Computed values

a-InGaZnO4 (low density, 4.75 g/cc), In atom (neighbours O at 2.05, 2.13, 2.13, 2.15 and 2.20 Å; nearest metal Zn at 2.92 Å; 4.19 Å from the defect) at an O vacancy (charge +1; the missing O was bonded to 2 In, 1 Ga and 1 Zn; nearest metals Ga at 2.1 Å, In at 2.1 Å, Zn at 2.6 Å, In at 2.6 Å and Zn at 3.5 Å) by LAK on r2SCAN geometries (remark: not checked against measurements; a learned potential made the glass; the isotropic part lacks core polarization; this form is never the stable one in HSE06) → isotropic ¹¹⁵In hyperfine coupling 77.8 MHz, principal ¹¹⁵In hyperfine value (smallest in size) 76.9 MHz, principal ¹¹⁵In hyperfine value (middle in size) 77.3 MHz, principal ¹¹⁵In hyperfine value (largest in size) 79.2 MHz